Simulation summary

Q: What does SCAN give for SrNbAsO6 (P312)?
A: The E_form is -2.47 eV atom⁻¹.

Q: What does PBE give for Pb2Si2Ge3C (Fmm2)?
A: The E_form is 0.42 eV atom⁻¹.

Q: What does PBEsol give for ZrPN3 (Amm2)?
A: The E_form is -0.94 eV atom⁻¹.

Task: estimate the PBEsol result for ilmenite-type lithium metatantalate (remark: doubtful: it includes the strain energy of another functional's geometry).
Answer: E_form -2.69 eV atom⁻¹
When LiTaO3 (hexagonal, R3c) is measured, the formation enthalpy is -1419.2 kJ/mol (298 K).